Relaxed structures from a DFT study of one CH4 molecule on free-standing monolayer h-BN with a triangular 16-atom hole (ten B and six N) whose 12 rim atoms are replaced by O; the relaxed defect's two sides differ

They can include metastable forms, forms that only their symmetry keeps from distorting, and reference structures, such as a clean host or a free molecule. Many lattices were held, and may come from another functional. Learned potentials proposed many of the starting structures, and made any amorphous part.

A sheet (54 B, 1 C, 4 H, 46 N and 12 O atoms), relaxed in r2SCAN+rVV10:
117
Lattice="19.9864 0 0 -9.9932 17.3087 0 0 0 14" pbc="T T F"
O 5.027 1.285 4.823
O 14.961 1.285 4.823
B 6.187 2.053 4.833
B 13.8 2.053 4.834
N 6.161 3.515 4.818
N 13.826 3.515 4.824
O -1.224 3.646 4.789
O 1.225 3.646 4.786
O 3.662 3.648 4.794
N 8.723 3.558 4.835
N 11.264 3.558 4.838
O 16.325 3.648 4.8
B -2.449 4.308 4.805
B 0.001 4.307 4.791
B 2.45 4.308 4.802
B 4.908 4.269 4.812
B 7.444 4.256 4.826
B 9.994 4.279 4.834
B 12.543 4.256 4.831
B 15.08 4.268 4.819
N -2.478 5.749 4.834
N 0 5.75 4.801
N 2.479 5.749 4.832
N 4.976 5.719 4.829
N 7.479 5.713 4.827
N 9.994 5.728 4.83
N 12.508 5.713 4.834
N 15.011 5.719 4.839
B 6.233 6.442 4.835
B 13.754 6.442 4.845
B -1.24 6.472 4.845
B 1.241 6.473 4.844
B 3.736 6.456 4.848
B 8.739 6.453 4.83
B 11.248 6.452 4.834
N 8.749 7.914 4.833
N 11.238 7.913 4.837
B 7.495 8.628 4.844
B 9.994 8.672 4.833
N 7.493 10.078 4.848
N 9.994 10.154 4.831
B 8.714 10.862 4.834
B 11.273 10.863 4.839
O 8.629 12.252 4.826
O 11.358 12.252 4.832
B 7.452 12.971 4.845
O -7.411 14.363 4.838
O 7.412 14.363 4.83
O -6.187 16.484 4.834
O 6.188 16.484 4.831
B 5.002 17.214 4.849
N 7.477 1.387 4.863
N 9.994 1.401 4.878
N 12.51 1.387 4.861
B 8.732 2.115 4.858
B 11.255 2.115 4.859
B 16.251 6.455 4.855
N -3.744 7.895 4.891
N -1.246 7.907 4.904
N 1.247 7.907 4.9
N 3.745 7.896 4.881
N 6.246 7.892 4.851
N 13.741 7.892 4.861
B -2.497 8.618 4.92
B 0 8.625 4.926
B 2.498 8.618 4.913
B 4.996 8.613 4.878
B 12.492 8.628 4.852
B 14.991 8.613 4.891
N -4.992 10.055 4.915
N 4.992 10.055 4.901
N 12.494 10.078 4.859
B -3.742 10.774 4.948
B 3.742 10.774 4.937
B 6.235 10.783 4.877
B 13.752 10.783 4.891
N -6.218 12.225 4.897
N 6.219 12.225 4.881
B -4.973 12.935 4.927
B 4.974 12.935 4.916
B -7.451 12.971 4.855
N -4.979 14.372 4.915
N 4.98 14.372 4.907
B -6.229 15.094 4.862
B -3.731 15.086 4.931
B 3.732 15.086 4.926
B 6.23 15.094 4.855
N -3.739 16.519 4.9
N -1.246 16.542 4.935
N 1.248 16.542 4.932
N 3.74 16.519 4.896
B -5.001 17.214 4.852
B -2.498 17.254 4.9
B 0 17.266 4.916
B 2.499 17.254 4.897
N -2.495 10.056 4.959
N 0 10.061 4.971
N 2.496 10.057 4.95
B -1.247 10.777 4.979
B 1.248 10.777 4.976
N -3.732 12.213 4.962
N -1.243 12.215 4.998
N 1.245 12.216 4.996
N 3.733 12.213 4.951
B -2.487 12.934 4.98
B 0 12.938 4.998
B 2.488 12.934 4.975
N -2.486 14.372 4.97
N 0.001 14.379 4.988
N 2.487 14.372 4.966
B -1.244 15.1 4.967
B 1.245 15.1 4.965
H -0.769 4.583 7.691
H 0.953 5.029 7.729
H -0.294 6.287 7.898
C -0.034 5.255 8.133
H -0.024 5.117 9.214

A sheet (54 B, 1 C, 4 H, 46 N and 12 O atoms), relaxed in r2SCAN+rVV10:
117
Lattice="19.9864 0 0 -9.9932 17.3087 0 0 0 14" pbc="T T F"
H 1.008 0.468 6.132
O 3.666 3.695 6.445
O 16.33 3.696 6.447
B 9.998 0.005 6.538
O 5.03 1.332 6.451
O 14.965 1.332 6.455
N 7.481 1.435 6.486
N 9.998 1.448 6.496
N 12.515 1.435 6.484
B 6.191 2.1 6.461
B 13.805 2.1 6.463
B 8.736 2.162 6.48
B 11.26 2.162 6.479
N 6.165 3.562 6.454
N 8.727 3.605 6.461
N 11.268 3.605 6.46
N 13.831 3.562 6.455
O -1.22 3.693 6.452
O 1.229 3.693 6.451
B 4.911 4.316 6.46
B 7.448 4.303 6.458
B 9.998 4.327 6.458
B 12.547 4.303 6.459
B 15.084 4.316 6.463
B -2.445 4.356 6.476
B 0.005 4.352 6.483
B 2.454 4.355 6.473
N -2.475 5.796 6.531
N 0.004 5.795 6.548
N 2.483 5.796 6.527
N 4.98 5.766 6.488
N 7.483 5.76 6.463
N 9.998 5.776 6.455
N 12.512 5.76 6.464
N 15.015 5.766 6.492
B -3.731 6.503 6.533
B 3.74 6.503 6.528
B 6.237 6.489 6.484
B 8.743 6.5 6.461
B 11.252 6.5 6.461
B 13.758 6.489 6.488
N 6.25 7.939 6.504
N 13.746 7.939 6.509
N 8.753 7.961 6.465
N 11.242 7.961 6.467
B 5 8.661 6.546
B 7.499 8.675 6.487
B 9.998 8.719 6.464
B 12.496 8.675 6.491
N 7.497 10.126 6.493
N 12.499 10.125 6.497
N 9.998 10.201 6.462
B -6.23 10.831 6.538
B 6.239 10.831 6.53
B 8.718 10.91 6.47
B 11.277 10.91 6.471
N -6.214 12.273 6.538
N 6.223 12.273 6.532
O 8.633 12.299 6.462
O 11.362 12.299 6.458
B -7.447 13.018 6.485
B 7.456 13.018 6.487
O -7.408 14.41 6.463
N 4.984 14.42 6.548
O 7.417 14.411 6.469
B -6.225 15.142 6.492
B 6.234 15.142 6.494
O -6.183 16.531 6.46
O 6.192 16.531 6.466
N -3.735 16.567 6.53
N 3.744 16.566 6.526
B -4.997 17.261 6.479
B -2.494 17.302 6.526
B 2.503 17.301 6.522
B 5.006 17.261 6.481
B -1.237 6.519 6.569
B 1.246 6.519 6.567
N -3.74 7.943 6.574
N 3.749 7.943 6.566
N -1.242 7.954 6.619
N 1.251 7.954 6.616
B -4.991 8.661 6.554
B -2.493 8.666 6.616
B 0.004 8.672 6.639
B 2.502 8.666 6.609
N -4.988 10.103 6.576
N -2.491 10.104 6.645
N 2.5 10.104 6.635
N 4.997 10.103 6.565
B -3.738 10.822 6.618
B 3.747 10.822 6.606
N -3.729 12.261 6.622
N 3.737 12.261 6.608
B -4.969 12.983 6.574
B -2.483 12.981 6.639
B 2.492 12.981 6.628
B 4.977 12.983 6.565
N -4.975 14.42 6.555
N -2.482 14.42 6.615
N 0.004 14.427 6.63
N 2.491 14.42 6.605
B -3.728 15.133 6.569
B -1.24 15.148 6.604
B 1.249 15.148 6.6
B 3.736 15.133 6.562
N -1.243 16.589 6.56
N 1.251 16.589 6.557
H 19.316 0.662 6.703
N 0.005 10.108 6.668
B -1.243 10.825 6.665
B 1.252 10.825 6.659
N -1.24 12.263 6.667
N 1.249 12.263 6.659
B 0.004 12.986 6.657
C 0.291 0.189 6.904
H 10.167 16.415 6.918
H 0.67 0.531 7.868
